{"compound": "hydroxylated α-cristobalite SiO₂(101) (4.9 OH/nm², single silanols)", "system": "etch step (*CH2)(*O)2SiF + HF(g) + NH3(g) → (*CH2)(*O)SiF2 + *OH + NH3(g) (HF breaking the Si-O back bond, with NH3 as the proton's relay; CH2 in place of one of the site's O neighbours), A_cell = 1.63 nm²", "method": "HSE06-D3(BJ)//r2SCAN+rVV10", "calculated gap of the thin slab with its surface states (before the step) [eV]": 7.75, "highest occupied level of the slab (before the step, relative to vacuum) [eV]": -9.10, "lowest unoccupied level of the slab (before the step, relative to vacuum) [eV]": -1.35, "calculated gap of the thin slab with its surface states (after the step, with any gaseous product gone) [eV]": 7.49, "highest occupied level of the slab (after the step, with any gaseous product gone, relative to vacuum) [eV]": -8.89, "lowest unoccupied level of the slab (after the step, with any gaseous product gone, relative to vacuum) [eV]": -1.40}
{"compound": "Cl-Si(100) surface (2×1, 1 Cl on each dimer atom)", "system": "etch step (*Si)2(*SiCl)SiCl + CF2(g) → (*Si)2SiCl-CF2-*SiCl (CF2 inserting into the Si-Si dimer bond), A_cell = 1.18 nm²", "method": "HSE06-D3(BJ)//r2SCAN+rVV10", "remark": "its k-points omit Γ, so the gap may be too wide", "calculated gap of the thin slab with its surface states (before the step) [eV]": 1.95, "highest occupied level of the slab (before the step, relative to vacuum) [eV]": -6.55, "lowest unoccupied level of the slab (before the step, relative to vacuum) [eV]": -4.60, "calculated gap of the thin slab with its surface states (after the step, with any gaseous product gone) [eV]": 2.03, "highest occupied level of the slab (after the step, with any gaseous product gone, relative to vacuum) [eV]": -6.71, "lowest unoccupied level of the slab (after the step, with any gaseous product gone, relative to vacuum) [eV]": -4.68}
{"compound": "Si(110) (rest of the surface covered with H)", "system": "reaction F* + H* → HF(g) (recombinative desorption) at two bonded surface atoms (Si-F and Ge-H), A_cell = 1.25 nm²", "method": "HSE06-D3(BJ)//r2SCAN+rVV10", "remark": "its k-points omit Γ, so the gap may be too wide", "calculated gap of the thin slab with its surface states (before the step) [eV]": 2.51, "highest occupied level of the slab (before the step, relative to vacuum) [eV]": -5.69, "lowest unoccupied level of the slab (before the step, relative to vacuum) [eV]": -3.18, "calculated gap of the thin slab with its surface states (at the transition state) [eV]": 2.27, "calculated gap of the thin slab with its surface states (after the step, with any gaseous product gone) [eV]": 1.54, "highest occupied level of the slab (after the step, with any gaseous product gone, relative to vacuum) [eV]": -5.46}
{"compound": "amorphous Si₃N₄ substrate covered with NH₂ at 4.3 per nm² and NH at 4.3 per nm²", "system": "etch step (*N)3Si(NH2) + HF(g) → (*N)2SiF(NH2) + *NH (HF breaking the Si-N back bond, with a neighbouring group of the surface as the proton's relay), at the silicon atom originally bound to nitrogen at 1.73, 1.73, 1.79 and 1.79 Å, with the 1.79 Å bond being cleaved, 1.16 nm² slab model", "method": "HSE06-D3(BJ)//r2SCAN+rVV10", "remark": "one patch of a glass that a learned potential made; one site of one small amorphous model; the surface is metastable, as it has a lower form", "calculated gap of the thin slab with its surface states (before the step) [eV]": 4.34, "highest occupied level of the slab (before the step, relative to vacuum) [eV]": -5.17, "lowest unoccupied level of the slab (before the step, relative to vacuum) [eV]": -0.83}
{"compound": "bare (101̄0)-oriented wurtzite ZnO surface", "system": "etch step *Zn + *OH + HCl(g) → *Zn-Cl + H2O(g) (HCl turning OH into H2O; once the site has reacted with 1 HCl), A_cell = 1.34 nm²", "method": "HSE06-D3(BJ)//r2SCAN+rVV10", "calculated gap of the thin slab with its surface states (before the step) [eV]": 2.53, "highest occupied level of the slab (before the step, relative to vacuum) [eV]": -6.88, "lowest unoccupied level of the slab (before the step, relative to vacuum) [eV]": -4.34, "calculated gap of the thin slab with its surface states (after the step, with any gaseous product gone) [eV]": 2.55, "highest occupied level of the slab (after the step, with any gaseous product gone, relative to vacuum) [eV]": -7.06, "lowest unoccupied level of the slab (after the step, with any gaseous product gone, relative to vacuum) [eV]": -4.51}
{"compound": "AlN(0001) with 0.75 ML NH₂ and 0.25 ML NH₃ on the top-layer Al sites", "system": "etch step *Al + *NH2 + HF(g) + NH3(g) → *Al-F + NH3(g) + NH3(g) (HF turning NH2 into NH3, with NH3 as the proton's relay), A_cell = 1.00 nm²", "method": "HSE06-D3(BJ)//r2SCAN+rVV10", "remark": "one edge is a state of the slab's back; the polar slab has an unscreened field", "calculated gap of the thin slab with its surface states (before the step) [eV]": 3.42, "highest occupied level of the slab (before the step, relative to vacuum) [eV]": -5.89, "lowest unoccupied level of the slab (before the step, relative to vacuum) [eV]": -2.47, "calculated gap of the thin slab with its surface states (after the step, with any gaseous product gone) [eV]": 3.26, "highest occupied level of the slab (after the step, with any gaseous product gone, relative to vacuum) [eV]": -6.06, "lowest unoccupied level of the slab (after the step, with any gaseous product gone, relative to vacuum) [eV]": -2.80}
{"compound": "Br-Ge(100) surface (2×1, 1 Br on each dimer atom)", "system": "etch step (*Ge)2GeBr2 + HBr(g) → (*Ge)GeBr3 + *GeH (HBr breaking the Ge-Ge back bond; once the site has reacted with 1 Br2), A_cell = 1.28 nm²", "method": "HSE06-D3(BJ)//r2SCAN+rVV10", "remark": "includes the strain of a crowded layer; its k-points omit Γ, so the gap may be too wide; one ligand starts as a bridge to another atom", "calculated gap of the thin slab with its surface states (before the step) [eV]": 1.41, "highest occupied level of the slab (before the step, relative to vacuum) [eV]": -6.20, "lowest unoccupied level of the slab (before the step, relative to vacuum) [eV]": -4.79}
{"compound": "amorphous Si₂N₂O terminated with 1.7 NH₂, 3.4 OH and 3.4 NH groups per nm²", "system": "etch step (*NH)2(*O)Si(OH) + HF(g) + HF(g) → (*NH)(*O)SiF(OH) + *NH2 + HF(g) (HF breaking the Si-N back bond, with a second HF as the proton's relay), attack on the 1.73 Å bond of the Si with pre-reaction bonds to O (1.62, 1.66 Å) and N (1.70, 1.73 Å), in a cell of 1.18 nm²", "method": "HSE06-D3(BJ)//r2SCAN+rVV10", "remark": "its edge-sharing tetrahedra may be unusually reactive; one patch of a glass that a learned potential made; one site of one small amorphous model; the surface is metastable, as it has a lower form", "calculated gap of the thin slab with its surface states (after the step, with any gaseous product gone) [eV]": 5.09, "highest occupied level of the slab (after the step, with any gaseous product gone, relative to vacuum) [eV]": -5.99, "lowest unoccupied level of the slab (after the step, with any gaseous product gone, relative to vacuum) [eV]": -0.90}
{"compound": "amorphous Al₂O₃ surface with 7.2 fluorine atoms per square nanometer", "system": "etch step *AlF + HCl(g) → *AlF-Cl + H (on 1 O) (HCl splitting its H-Cl bond), at a site with one Al that starts bonded to F at 1.78, O at 1.80, O at 1.88, O at 1.88 and O at 1.88 Å, 1.11 nm² cell", "method": "HSE06-D3(BJ)//r2SCAN+rVV10", "remark": "a surface atom is also pulled from its site; one patch of a glass that a learned potential made; one site of one small amorphous model; the surface is metastable, as it has a lower form", "calculated gap of the thin slab with its surface states (with the products adsorbed) [eV]": 5.51}
{"compound": "amorphous InGaZnO4 with 6.9 OH per nm²", "system": "reaction OH* + N2H4 → NHNH2* + H2O (surface group's replacement), 1.16 nm² cell", "method": "HSE06-D3(BJ)//r2SCAN+rVV10", "remark": "one patch of a glass that a learned potential made", "calculated gap of the thin slab with its surface states (before the step) [eV]": 3.01, "highest occupied level of the slab (before the step, relative to vacuum) [eV]": -6.69, "lowest unoccupied level of the slab (before the step, relative to vacuum) [eV]": -3.68, "calculated gap of the thin slab with its surface states (at the transition state) [eV]": 2.95, "calculated gap of the thin slab with its surface states (after the step, with any gaseous product gone) [eV]": 2.96, "highest occupied level of the slab (after the step, with any gaseous product gone, relative to vacuum) [eV]": -5.97}
{"compound": "4H-SiC(0001), with one H on each top Si atom", "system": "etch step (*C)3SiF + HF(g) + H2O(g) → (*C)2SiF2 + *CH + H2O(g) (HF breaking the Si-C back bond, with H2O as the proton's relay), 0.98 nm² cell", "method": "HSE06-D3(BJ)//r2SCAN+rVV10", "remark": "on the hexagonally stacked one of this polytype's two terraces", "calculated gap of the thin slab with its surface states (before the step) [eV]": 3.42, "highest occupied level of the slab (before the step, relative to vacuum) [eV]": -6.71, "lowest unoccupied level of the slab (before the step, relative to vacuum) [eV]": -3.29, "calculated gap of the thin slab with its surface states (after the step, with any gaseous product gone) [eV]": 3.38, "highest occupied level of the slab (after the step, with any gaseous product gone, relative to vacuum) [eV]": -6.78, "lowest unoccupied level of the slab (after the step, with any gaseous product gone, relative to vacuum) [eV]": -3.40}